Q: What does r2SCAN+rVV10 give for ordered Rb₀.₃₇₅K₀.₆₂₅Br in #166?
A: The conduction-band effective mass is 0.39 m_0.

Task: estimate the DFT-r2SCAN result for In2Ta2NbSe6 in R32.
Answer: position of the reflectivity dip 650 nm and reflectance at the dip 32 %

Q: What does r2SCAN+rVV10 give for CmSbBr6 in C2?
A: The volume is 34.9 Å³ per atom.

Q: What does r2SCAN+rVV10 give for Sr₂ZnP in #38?
A: The ω_p is 2.30 eV, the root-mean-square Fermi velocity is 4.14 ×10⁵ m/s, the resistivity–mean free path product (ρλ) is 40.5 ×10⁻¹⁶ Ω m², the minimum unscreened plasma frequency is 0.90 eV, the largest intraband plasma frequency is 3.78 eV and the ρ_0λ along the best axis is 16.0 ×10⁻¹⁶ Ω m².

Task: estimate the DFT-r2SCAN result for YMg₅Ni in #63.
Answer: reflectivity for light of wavelength 450 nm 71 %, reflectivity for light of wavelength 550 nm 72 %, reflectivity for light of wavelength 633 nm 70 % and reflectivity for light of wavelength 650 nm 70 %

Q: What does DFT-r2SCAN give for ZrNb₅Mo₆ in #71?
A: The ⟨q_Bader⟩(Zr) is 1.12 e, the ⟨q_Bader⟩(Nb) is 0.55 e and the ⟨q_Bader⟩(Mo) is -0.64 e.

Task: estimate the DFT-r2SCAN result for Ca2Mg3Pt2 in C2/m.
Answer: C11 82.8 GPa, C12 41.8 GPa, C13 36.8 GPa, C22 96.2 GPa, C23 54.3 GPa and C33 90.7 GPa

Q: What does DFT-r2SCAN give for AgIr₄S₈ in #12?
A: The bulk modulus K is 120 GPa.

Q: What does DFT-HSE06 give for TlWH2Cl8 in P-1?
A: The theoretical smallest direct gap is 1.37 eV.

Task: estimate the r2SCAN+rVV10 result for Ag3(AsF6)I2 in C2/m.
Answer: effective mass of electrons at an angle of 36° to the normal of the ab plane 0.36 m_0, effective electron mass in the b direction 0.38 m_0 and electron effective mass m_e* at 17° to [101̄] 0.46 m_0

Q: What does r2SCAN+rVV10 give for Sr₂ScHfAs₄ in #10?
A: The D(E_F) with spin-orbit interaction is 0.31 per eV per atom.

Q: What does r2SCAN+U give for Ba₂CoIr₃O₁₂ in #12?
A: The magnetization M is 0.05 Bohr magnetons per atom.

Q: What does DFT-r2SCAN give for Pd4Pt3Au in C2/m?
A: The per-atom electron population of the occupied Pd(4d) states is 9.3, the occupied Pd 4d band center relative to the Fermi level is -2.62 eV, the per-atom electron population of the occupied Pt(5d) states is 9.0, the occupied Pt 5d band center relative to the Fermi level is -3.01 eV, the per-atom electron population of the occupied Au(5d) states is 9.7 and the occupied Au 5d band center relative to the Fermi level is -4.24 eV.

Q: What does DFT-r2SCAN give for Y₃IrSn₃ in #12?
A: The ω_p is 2.47 eV, the root-mean-square Fermi velocity is 3.07 ×10⁵ m/s, the resistivity–mean free path product (ρλ) is 27.3 ×10⁻¹⁶ Ω m², the minimum unscreened plasma frequency is 1.90 eV, the largest intraband plasma frequency is 2.76 eV and the ρ_0λ along the best axis is 20.3 ×10⁻¹⁶ Ω m².

As measured, Al2O3 (sapphire, R-3c) has a refractive index of 1.76 (single crystal, at 1000 nm, in the basal plane).
Task: estimate the r2SCAN shifted to the HSE06 gap result for alumina (Al₂O₃) in #14.
Answer: refractive index n along [010] at λ = 589 nm 1.64, refractive index at 589 nm in a direction 15° from the a axis 1.65 and refractive index at 589 nm at 44° to the c axis 1.67

Q: What does DFT-r2SCAN give for Ca2InAl in Amm2?
A: The interband imaginary permittivity ε″ at 0.5 eV is 10, the interband imaginary permittivity ε″ at 0.75 eV is 12, the interband imaginary permittivity ε″ at 1 eV is 13, the interband imaginary permittivity ε″ at 1.25 eV is 27, the interband imaginary permittivity ε″ at 1.5 eV is 28 and the interband imaginary permittivity ε″ at 2 eV is 15.

Q: What does DFT-r2SCAN give for Ti₃Ni₄Si₄ in #71?
A: The density of states at the Fermi level is 0.17 per eV per atom.

Q: What does r2SCAN+rVV10 give for Rb₄At₃Br in #65?
A: The Rb–Br nearest-neighbor distance is 3.53 angstrom and the Rb–At nearest-neighbor distance is 3.66 angstrom.

Task: estimate the DFT-r2SCAN result for La₂PdPt₃Ga₄ in #115.
Answer: per-atom electron population of the occupied Pt(5d) states 8.9, occupied Pt 5d band center relative to the Fermi level -3.57 eV, per-atom electron population of the occupied Ga(4s) states 1.2, occupied Ga 4s band center relative to the Fermi level -6.73 eV, per-atom electron population of the occupied Ga(4p) states 2.1 and occupied Ga 4p band center relative to the Fermi level -3.10 eV

Q: What does DFT-r2SCAN give for Rh4Sb3As in Pm?
A: The interband imaginary permittivity ε″ at 0.5 eV is 42, the interband imaginary permittivity ε″ at 0.75 eV is 31, the interband imaginary permittivity ε″ at 1 eV is 20, the interband imaginary permittivity ε″ at 1.25 eV is 19, the interband imaginary permittivity ε″ at 1.5 eV is 19 and the interband imaginary permittivity ε″ at 2 eV is 21.

Task: estimate the DFT-r2SCAN result for Fr₂Tl₃Pb in #15.
Answer: D(E_F) with spin-orbit interaction 0.58 per eV per atom

Q: What does r2SCAN+rVV10 give for Na₃Tl₃CaBr₈ in #166?
A: The theoretical smallest direct gap is 3.71 eV and the theoretical band gap with SOC is 2.89 eV.

Task: estimate the DFT-r2SCAN result for La3Co in P63/mcm.
Answer: density of states at the Fermi level 1.18 per eV per atom

Task: estimate the DFT-r2SCAN result for Ag₂ScF₆ in #58.
Answer: average QTAIM atomic volume of Ag 18.2 Å^3, average QTAIM atomic volume of Sc 8.2 Å^3 and average QTAIM atomic volume of F 15.8 Å^3